| Compound | Space group | Method | Lattice constant a [Å] | Lattice constant c [Å] | Density [g/cm³] | Mean distance to the nearest neighbour [Å] | Mean distance from Sb to its 4 nearest neighbours [Å] |
|---|---|---|---|---|---|---|---|
| rhombohedral ZnAlSbSe | R3m, #160 | HSE06 | 4.232 | 20.43 | 4.607 | 2.518 | 2.615 |